Free holes in monoclinic Cs<sub>4</sub>O<sub>5</sub>Sb<sub>2</sub> (Cm, No. 8) was studied in r²SCAN+SOC, where its Seebeck coefficient at 600 K (doping 1e+18 per cm³) equals 730 μV/K, its Seebeck coefficient at 600 K (doping 1e+19 per cm³) equals 531 μV/K, its Seebeck coefficient at 600 K (doping 1e+20 per cm³) equals 333 μV/K and its Seebeck coefficient at 600 K (doping 1e+21 per cm³) equals 134 μV/K.
monoclinic GdGeKS<sub>4</sub> (P2<sub>1</sub>, No. 4) was studied in r²SCAN+rVV10, where its formation energy equals -1.5 eV/atom.
orthorhombic HoIS (Pmmn, No. 59) was studied in r²SCAN+rVV10 and r²SCAN, where its strongest Raman line equals 160 cm-1, its strongest Raman line percent of area equals 40, its strongest Raman line efficiency equals 390 ×10⁻⁹ per cm per sr, its total Raman efficiency equals 970 ×10⁻⁹ per cm per sr and its mean electronic permittivity equals 4.59.
tetragonal WGe<sub>2</sub> (tungsten digermanide) (I4/mmm, No. 139) (at 300 kelvin) was studied in r2SCAN, where its frequency below which heat is carried (50%) equals 113 cm-1 and its frequency below which heat is carried (90%) equals 193 cm-1.
Sb2Si3O9 (P63/m) was studied in r²SCAN+rVV10, where its rms displacement at 298 K (Sb, c) equals 0.076 Å, its rms displacement at 298 K (Sb, perpendicular to c) equals 0.082 Å, its rms displacement at 298 K (Si, c) equals 0.085 Å, its rms displacement at 298 K (Si, perpendicular to c) equals 0.068 Å, its rms displacement at 298 K (O, c) equals 0.121 Å and its rms displacement at 298 K (O, perpendicular to c) equals 0.101 Å.
Within r2SCAN, wolframite-type gallium niobate is found to have a nearest neighbours (Nb–O) of 1.89 Å and a nearest neighbours (Ga–O) of 1.94 Å.
Electrons in Zn3BeTe4 (I-42m) was studied in r²SCAN+SOC, where its Seebeck coefficient at 600 K (doping 1e+18 per cm³) equals -600 μV/K, its Seebeck coefficient at 600 K (doping 1e+19 per cm³) equals -405 μV/K, its Seebeck coefficient at 600 K (doping 1e+20 per cm³) equals -231 μV/K and its Seebeck coefficient at 600 K (doping 1e+21 per cm³) equals -105 μV/K.
Within r²SCAN+SOC, free holes in rock-salt lanthanum arsenide (Fm-3m, No. 225) (remark: The undoped crystal's own electrons and holes change the coefficient by 10 μV/K or more up to 10¹⁹ per cm³ at 300 K, up to 10²⁰ at 600 K and up to 10²⁰ at 900 K, and the second set's often at heavier doping and lower temperature too. Those values, of which some even have their sign reversed, hang on the overlap, and on giving electrons and holes the same relaxation time. r2SCAN can close a real gap. HSE06 gives these bands no gap) is found to have a Seebeck coefficient at 600 K (doping 1e+18 per cm³) of -56 μV/K, a Seebeck coefficient at 600 K (doping 1e+19 per cm³) of -40 μV/K, a Seebeck coefficient at 600 K (doping 1e+20 per cm³) of 94 μV/K and a Seebeck coefficient at 600 K (doping 1e+21 per cm³) of 101 μV/K.
Al8SbAs7 (F-43m) was studied in r2SCAN, where its largest Pockels coefficient equals 1.16 pm/V, its largest n3r equals 29.0 pm/V, its largest n3r over the permittivity along the field equals 2.76 pm/V and its refractive index equals 2.921.
Within r2SCAN, tetragonal Ca<sub>4</sub>O<sub>5</sub>Zn (I4, No. 79) is found to have an elastic constant (C16) of 12.9 GPa.
Within r2SCAN, AgScCr2O8 (I-4m2) (at 300 K) is found to have a frequency below which heat is carried (50%) of 63 cm-1 and a frequency below which heat is carried (90%) of 227 cm-1.
Within r²SCAN+rVV10, orthorhombic Cu<sub>3</sub>Se<sub>2</sub>TaTe<sub>2</sub> (Cmm2, No. 35) (at 600 kelvin) is found to have a frequency below which heat is carried (50%) of 33 cm-1 and a frequency below which heat is carried (90%) of 57 cm-1.